Computed values

Within DFT-r2SCAN, tetragonal Sr-Pd-Au-Ga compound Sr₂PdAu₄Ga₃ (space group P4̄m2, No. 115) is found to have an avg. Bader charge (Sr) of 1.45 e, an avg. Bader charge (Pd) of -0.36 e, an avg. Bader charge (Au) of -0.92 e and an avg. Bader charge (Ga) of 0.38 e.
hexagonal Ti-Ni-Al compound Ti₂NiAl₃ (space group P6₃/mmc, No. 194) was studied in DFT-r2SCAN, where its CIELAB lightness L* equals 78, its CIELAB a* equals 0.00, its b* coordinate in CIELAB colour space equals 5 and its CIELAB chroma C* equals 5.
monoclinic NiAgP₄O₁₂ (space group C2/c, No. 15) was studied in r2SCAN+U shifted to the HSE06 gap, where its refractive index in the long-wavelength limit equals 1.72, its high-frequency dielectric constant equals 2.95, its optical constant n at 589 nm equals 1.80, its static electronic birefringence equals 0.123, its birefringence at a wavelength of 589 nm equals 0.198 and its direct-transition absorption onset at α = 1 × 10⁴ cm⁻¹ equals 2.41 eV.
orthorhombic cesium gallium titanium chloride Cs₂GaTiCl₆ (space group Immm, No. 71) was studied in r2SCAN+U+rVV10, where its centroid of the occupied Ti 3d PDOS (E_VBM = 0) equals -2.42 eV, its Cl 3p orbital occupancy per atom equals 5.6 and its centroid of the occupied Cl 3p PDOS (E_VBM = 0) equals -3.02 eV.